First-principles data

With r2SCAN-D4/SMD//B3LYP-D4 with no outer waters, we obtain for the aqueous conversion of [Pd(C2H3O2)2(H2O)2] (square planar, singlet, ligand bound by 2 carboxyl O) to [Pd(C2H3O2)2(H2O)] (square planar, singlet, ligand bound by 3 carboxyl O) (balanced by liquid water; ligand, in any protonation state: acetate) (remark: not checked against measurements) a standard Gibbs energy change at 25 °C of 15.4 kJ/mol.